formula  space group  system  theory  conduction-band effective mass [m₀]
Y$_4$C$_3$ (yttrium carbide)  I-43d  3 GPa  r2SCAN  0.19